compound	symmetry	case	functional	remark	result
PdPtGe	P63mc	(10-10) surface, 3.5 Å film	r²SCAN+SOC	doubtful: it includes the strain energy of another functional's geometry	surface energy per unit area 1.5 J/m²
BaSbAs	P2₁/m, No. 11	-	r²SCAN-L	doubtful	electronic density of states near the Fermi level (within about 0.2 eV) 0.290 states/eV per atom
Au2Cu3	R-3m	(0001) surface, 14.3 Å film	HSE	-	electronic density of states near the Fermi level (within about 0.2 eV) 0.248 states/eV per atom
Cd2Zn4SeTe5	P3m1	neutral Cd vacancy (site 2 of 2), 36-atom cell	r²SCAN+D3(BJ)	doubtful: the moment doesn't fit the electron count, so bands are partly filled on this k-mesh	M_tot per cell 0.737 Bohr magnetons; maximum local spin moment 0.081 Bohr magnetons
WTa₅C₆	C2/m, No. 12	V_Ta⁰ center (site 3 of 3), 36-atom cell, from the pure elements	HSE	doubtful: it includes the strain energy of another functional's geometry	E_f 3.6 eV
Ta2Nb3CN4	P-6m2	V substituting for Nb (site 2 of 2), 1 in 12	DFT-LDA	-	electronic density of states near the Fermi level (within about 0.4 eV) 0.327 states/eV per atom
MoTa₃	Pmma, No. 51	-	GGA-PBEsol	-	enthalpy of formation -0.1 eV atom⁻¹
Mo₃NbTi₄C₄	R3m, No. 160	-	HSE	-	electronic density of states near the Fermi level (within about 0.4 eV) 0.587 states/eV per atom